* C5 Hf3 N1 Sc2 Y1 (P1): PBEsol density of states within about 0.4 eV of the Fermi level 0.374 states/eV per atom
* Ba1 Bi4 O12 Sr1 (C2/m), -0.8% (001) biaxial strain: PBEsol volume 16.6 Å³/atom
* CeLuK2F8 (P4/mmm): PBEsol net magnetic moment 0.08 μB/atom
* MoAg2 (Cmcm): PET-OMat-S (machine-learned potential) volume 17.0 Å³/atom
* Al1 Hf2 K1 O6 (Amm2): PET-OMat-S (machine-learned potential) (remark: without LO-TO splitting) highest zone-center phonon frequency 893 cm-1
* At2 Zn1 (I$\bar{4}$2d): HISS calculated band gap 3.13 eV
* lanthanum dicarbide (LaC$_{2}$) (Fm$\bar{3}$m): AM05 density of states within about 0.2 eV of the Fermi level 0.888 states/eV per atom, mean Fermi velocity 5.109 10⁵ m/s
* Pb2 S2 Sb2 Te3 (Cm): LDA volume 30.3 Å³/atom
* As4 Ga3 In4 Sb3 (R3m), at 2 gigapascals: r2SCAN volume 27.7 Å³/atom
* Al2 Cu3 Nb1 Rh2 (P3m1): TM (remark: doubtful: it includes the strain energy of another functional's geometry) formation energy -0.21 eV/atom
* B1 Hf4 O3 (Pm$\bar{3}$m), at the lattice parameters of Hf$_{4}$BN$_{3}$: LDA (VWN) density of states within about 0.2 eV of the Fermi level 0.434 states/eV per atom
* Cu1 F6 Hf1 (R$\bar{3}$): HSE06 largest spin moment on one atom 0.893 μB
* Cu2C2N2SeS (P3m1): PBEsol+D3(BJ) calculated band gap 1.94 eV
* Ag3HfH7 (Fmm2): M06 calculated band gap 1.91 eV
* Bi3 In1 Se6 (R$\bar{3}$m), R$\bar{3}$m-type order, 0% pairs of dissimilar atoms: GFN1-xTB (tight binding) volume 25.4 Å³/atom
* Ba1 Br1 Lu1 Te2 (P4/mmm): WC bulk modulus 42 GPa
* L12-ordered Au$_{3}$Cu, -1% (111) biaxial strain: PBEsol calculated band gap 0.00 eV; vs measured: unstrained Au3Cu (ordered L1_2, Pm-3m): band gap = 0 eV (metallic, no gap)
* F1 K3 O4 Se1 (I4/mcm): PBEsol formation energy -1.73 eV/atom
* S2 Sn1 Te2 Zr1 (P$\bar{3}$m1): HSE06+D3(BJ) calculated band gap 0.00 eV
* Au1 Bi1 Sr1 (R3m): r2SCAN calculated band gap 0.00 eV
* Bi1 La2 Sb1 Y1 (Pmc2$_{1}$): PBEsol density of states within about 0.2 eV of the Fermi level 1.101 states/eV per atom
* Ga2 Nb3 W3 (R32), +1.5% (11$\bar{2}$0) biaxial strain: r2SCAN lattice constant c 8.852 Å, density 12.24 g/cm³, mean distance to the nearest neighbour 2.606 Å, shortest distance from W to its first shell of neighbours 2.518 Å, longest distance from W to its first shell of neighbours 3.200 Å
* K2 Na1 O9 Ta3 (P$\bar{3}$m1), -0.8% (0001) biaxial strain: HSE06 calculated smallest direct gap 3.825 eV, energy relative to the unstrained cell 2.035 meV/atom, mean in-plane stress, positive in tension -3.056 GPa
* K2NiF4-type distrontium ruthenate, at 10 gigapascals: MS2 density of states within about 0.2 eV of the Fermi level 0.459 states/eV per atom
* ZnWN2 (P63/mmc): r2SCAN volume 9.8 Å³/atom
* Cd3 Cr1 (Pm$\bar{3}$m): WC (remark: not the ground state) volume 19.0 Å³/atom
* Ag1 Ta4 (I4/m): r2SCAN+SOC volume 18.0 Å³/atom
* tellurium tetraiodide (TeI$_{4}$) (I4$_{1}$/amd), uniaxial strain ε = +1.5% along [001]: r2SCAN calculated band gap 1.82 eV
* Sc2CuGa3 (P3m1): PET-OMAD-S (machine-learned potential) shear modulus (Hill average) 62.83 GPa, Young's modulus (Hill average) 152.4 GPa, elastic constant C11 180.2 GPa, elastic constant C12 67.87 GPa, elastic constant C13 41.20 GPa, elastic constant C33 144.3 GPa
* Mg3Zn3Se5Te (P3m1): r2SCAN bulk modulus 54 GPa
* Sn2SeTe, sheet: LDA electron affinity 3.71 eV
* Pt6 Si1 Sr2 (C2/m): HSE06 (remark: doubtful: it includes the strain energy of another functional's geometry) formation energy -0.82 eV/atom